First-principles data

formula & functional & ΔE$_{seg}$ per defect [eV] \\
\hline
O-doped Ru (10$\bar{1}$3) GB (interstitial site 1) & r2SCAN (on a learned potential's structure, mesh ang: 32) & -0.81 \\